DFT results

| Formula | Space group | Case | Functional | Substitution energy E_sub [eV] |
|---|---|---|---|---|
| 1T-TiSe₂ | - | point defect Sn_{Se}, substitution level 1/18 | r²SCAN+rVV10 | 2.38 |
| K2AcBiSe4 | P2/m | La substituting for Ac, 1 in 4 | PBEsol | -0.09 |